## SrZn2 (space group P6/mmm), Ag_Zn center, 1 out of 24
WC results
remark: doubtful: it includes the strain energy of another functional's geometry
substitution energy: -0.21 eV

## YSc2Pd4In (space group R-3m), La_Y center, 1 out of 4
HSE06 results
substitution energy: 0.70 eV

## Ta2NbCN2 (space group Cm), Hf_Ta center (site 2 of 4), 1 out of 12
PBEsol results
substitution energy: 0.26 eV

## La3TiAlS7 (space group P63), Si substituting for Al, 1 in 4
SevenNet-l3i5 (machine-learned potential) results
substitution energy: 1.65 eV